Computed values

Calculations on the (110) face of Cu$_7$Mn [Fm$\bar{3}$m, cubic] (top layer a half-occupied layer of Cu, then MnCu$_3$) with r²SCAN yield a surface energy per unit area of 1.75 J m⁻². With r²SCAN, we obtain for the (031) face of Ir$_3$Mo$_2$B$_5$ [Imm2, orthorhombic] (top layer a half-occupied layer of B, then Mo) a work function Φ of 4.56 eV. With HSE, we obtain for an oxygen monovacancy in Mg$_5$B$_3$O$_9$F [Pnma, orthorhombic] (8d site (0.01, 0.14, 0.81)) (remark: further charges may be stable) a transition level ε(0/2+) measured from the VBM of 3.86 eV, a transition level ε(0/2+) measured down from the CBM of 3.41 eV, a transition level ε(-/0) measured from the VBM of 6.92 eV, a transition level ε(-/0) measured down from the CBM of 0.35 eV, a transition level ε(2-/-) measured from the VBM of 7.25 eV and a transition level ε(2-/-) measured down from the CBM of 0.02 eV. Calculations on the niobium–lanthanum complex (Nb$_{Zr}$–La$_{Zr}$) in baddeleyite (ZrO$_2$) with r²SCAN yield an association energy for (La$_{Zr}$–Nb$_{Zr}$)$^{×}$ from La$_{Zr}$′ + Nb$_{Zr}^{•}$ (energy cost of separating the pair) of 0.31 eV, an association energy for (La$_{Zr}$–Nb$_{Zr}$)′ from La$_{Zr}$′ + Nb$_{Zr}^{×}$ (energy cost of separating the pair) of 0.14 eV and an association energy for (La$_{Zr}$–Nb$_{Zr}$)′′ from La$_{Zr}$′ + Nb$_{Zr}$′ (energy cost of separating the pair) of -0.03 eV. Calculations on calcium vacancy hopping in IrCaO$_3$ [Cmcm, orthorhombic] (path: the easiest) with r2SCAN on a learned potential's paths yield a migration energy barrier of 1.34 eV. With HSE, we obtain for hydrogen in an interstitial position in SrVO$_5$SeF [Pbca, orthorhombic] (remark: further charges may be stable) a transition level ε(0/+) measured from the VBM of 2.28 eV and a transition level ε(0/+) measured down from the CBM of 2.21 eV. With r2SCAN+rVV10, we obtain for a random alloy of Cd0.625Ag0.375S [P63mc] a mean nearest-neighbour Cd–S distance of 2.52 Å and a mean nearest-neighbour Ag–S distance of 2.46 Å. With r²SCAN, we obtain for the zinc–magnesium complex (Zn$_{Al}$–Mg$_{Al}$) in α-Al$_2$O$_3$ an association energy for (Mg$_{Al}$–Zn$_{Al}$)$^{•}$ from Mg$_{Al}^{×}$ + Zn$_{Al}^{•}$ (energy cost of separating the pair) of 0.13 eV, an association energy for (Mg$_{Al}$–Zn$_{Al}$)$^{×}$ from Mg$_{Al}^{×}$ + Zn$_{Al}^{×}$ (energy cost of separating the pair) of 0.46 eV, an association energy for (Mg$_{Al}$–Zn$_{Al}$)′ from Mg$_{Al}$′ + Zn$_{Al}^{×}$ (energy cost of separating the pair) of 0.10 eV and an association energy for (Mg$_{Al}$–Zn$_{Al}$)′′ from Mg$_{Al}$′ + Zn$_{Al}$′ (energy cost of separating the pair) of -0.46 eV. Calculations on LiCe2Br6 [C2/m] with r2SCAN+rVV10 yield a total magnetic moment per atom of 0.33 μ_B/atom. Calculations on a neutral Fe vacancy in Fe7Co [I4/mmm] (site 2a at 0 0 0, Fe-rich) with r²SCAN yield an unrelaxed formation energy E$_f$ of 2.16 eV and a Δμ$_{tot}$ of -1.4 μB. With r2SCAN+rVV10, we obtain for the (010) face of AgYSrTe$_3$ [Cmcm, orthorhombic] (top layer Sr, then 2 Te) an offset of occupied surface levels above the VB edge of 0.15 eV and a direction-averaged surface stress (tensile positive) of -0.5 N/m. Calculations on a fluorine-on-sulfur substitution in LuNaS$_2$ [R$\bar{3}$m, rhombohedral] (in the growth regime where the defect forms most readily) with r2SCAN with HSE06 band edges (remark: further charges may be stable) yield a formation energy for E$_F$ in the middle of the band gap of -0.51 eV. Calculations on Te on Ca's site in Ca3TeO6 [P21/c] (site 2a at 0 0 0) with r2SCAN with HSE06 band edges (remark: further charges may be stable) yield a transition level ε(2+/4+) measured from the VBM of 1.74 eV, a transition level ε(2+/4+) measured down from the CBM of 3.72 eV, a transition level ε(0/2+) measured from the VBM of 3.61 eV, a transition level ε(0/2+) measured down from the CBM of 1.84 eV, a transition level ε(2-/0) measured from the VBM of 3.83 eV and a transition level ε(2-/0) measured down from the CBM of 1.62 eV. Calculations on Al on Si's site in orthorhombic BaSi2 [Pnma] (site 4c at 0.41 0.25 0.59, in the growth that favours it most) with r2SCAN with HSE06 band edges yield an energy of formation for net charge -1 with the electron chemical potential at the VBM of 1.58 eV. With r2SCAN+rVV10, we obtain for Au$_2$GeS$_3$ [Cmc2$_1$, orthorhombic] an E$_{exf}$ of 20.2 meV Å⁻², an energy per atom required to isolate a layer from the bulk of 81 meV atom⁻¹ and an ionisation energy I of the free-standing layer of 5.67 eV. With r2SCAN with HSE06 band edges, we obtain for an antimony-on-tellurium substitution in Ba$_3$Te$_2$O$_9$ [P6$_3$/mmc, hexagonal] (remark: further charges may be stable) an emission bandwidth at room temperature for electron capture by a center of charge 0 of 0.65 eV. Calculations on the (100) face of NaCuSO$_4$F [C2/c, monoclinic] (top layer O, then O and NaCuSF, from the bulk band edges) with r²SCAN yield an ionization potential of 7.29 eV. Calculations on a fluorine interstitial in Sc$_2$CF$_2$ [P$\bar{3}$m1, trigonal] (in the growth regime where the defect forms most readily) with r2SCAN+rVV10 with HSE06 band edges (remark: further charges may be stable) yield a formation energy for E$_F$ in the middle of the band gap of 2.04 eV. With HSE06 on a learned potential's paths, we obtain for oxygen vacancy hopping in HfO$_2$ [Pbca, orthorhombic] (ion charge: -2, path: the easiest) a migration energy barrier of 0.77 eV. Calculations on a magnesium-on-scandium substitution in HfScCuS$_4$ [Imma, orthorhombic] with r2SCAN with HSE06 band edges yield a transition level ε(-/0) measured from the VBM of 0.01 eV and a transition level ε(-/0) measured down from the CBM of 0.89 eV. Calculations on a gadolinium-on-zirconium substitution in zircon (ZrSiO$_4$) with r2SCAN with HSE06 band edges (remark: further charges may be stable) yield an emission bandwidth at room temperature for electron capture by a center of charge 0 of 0.69 eV. With r2SCAN with HSE06 band edges, we obtain for lithium in an interstitial position in GaInZnO$_4$ [R3m, rhombohedral] (in the growth regime where the defect forms most readily) a formation energy for E$_F$ in the middle of the band gap of -0.19 eV. Calculations on a random substitutional alloy of Hf$_{0.625}$Zr$_{0.375}$O$_2$ [Pbca, orthorhombic] with HSE yield a theoretical band-gap energy (incl. SOC) of 5.63 eV, a theoretical E$_g$^dir of 5.84 eV and a theoretical band gap bowing parameter of 0.45 eV. With r2SCAN with HSE06 band edges, we obtain for NbO2 [P21/c] a p-type limit of E$_F$ − E$_V$ of 0.42 eV and an n-type pinning energy below the conduction band minimum of -0.46 eV. With HSE, we obtain for C$_{12}$H$_{12}$CdCl$_2$N$_2$O$_2$ [P$\bar{1}$, triclinic] a theoretical monolayer band gap of 3.86 eV. Calculations on the (0001) surface of Ba2CaPt7B2 [R-3m] (ending in Pt over Ba and, on the other side, ending in Ba over 3 Pt) with r²SCAN yield an average surface energy of 0.86 J m⁻² and a half the trace of the mean surface stress tensor (tensile positive) of 2.8 N/m. Calculations on Mn on In's site in Bi3In5S12 [C2/m] (site 4i at 0.4 0 0.01) with HSE yield a transition level ε(4+/5+) measured from the VBM of 0.47 eV, a transition level ε(4+/5+) measured down from the CBM of 1.62 eV, a transition level ε(3+/4+) measured from the VBM of 0.55 eV and a transition level ε(3+/4+) measured down from the CBM of 1.53 eV. Calculations on the (010) face of SnSrS$_2$ [P2$_1$/c, monoclinic] (top layer SrSnS, then S, from the bulk band edges) with HSE yield an ionization potential of 4.01 eV. Calculations on a random substitutional alloy of Zn$_{0.125}$Mg$_{0.875}$TiO$_3$ [R$\bar{3}$, rhombohedral] with HSE yield a theoretical band-gap energy (incl. SOC) of 5.15 eV. Calculations on a lead monovacancy in TiZr$_4$Pb$_5$O$_{15}$ [Cm, monoclinic] (2a site (-0.0, 0, 0.8), most favorable growth conditions for the defect) with r2SCAN with HSE06 band edges yield a formation energy for E$_F$ in the middle of the band gap of 0.04 eV. Calculations on a tellurium antisite on the indium site in AlInTe$_3$ [Cc, monoclinic] with HSE (remark: further charges may be stable) yield a transition level ε(+/2+) measured from the VBM of 0.22 eV, a transition level ε(+/2+) measured down from the CBM of 1.38 eV, a transition level ε(0/+) measured from the VBM of 0.34 eV, a transition level ε(0/+) measured down from the CBM of 1.27 eV, a transition level ε(-/0) measured from the VBM of 0.49 eV and a transition level ε(-/0) measured down from the CBM of 1.11 eV. Calculations on a beryllium-on-boron substitution in Li$_2$B$_6$O$_9$F$_2$ [Cc, monoclinic] (site at 0.04 0.37 0.6, multiplicity 4, Wyckoff letter a) with r2SCAN with HSE06 band edges (remark: further charges may be stable) yield a N$_{unpaired}$ (q = 0) of 1 and a N$_{unpaired}$ (q = -1) of 0.00.